DFT results

[DFT-r2SCAN] O vacancy with 2 added H atoms near the monoclinic HfO2(001)/amorphous SiO2 interface, 2.0 Å into the amorphous SiO2 from interface 1 (remark: one site in one model; the passivant doesn't stay bonded at the defect; not checked against measurements): binding energy (positive if bound) relative to 2 separate atoms of interstitial H 3.2 Å into the amorphous SiO2 (Fermi level at the VBM of monoclinic HfO2) = -2.28 eV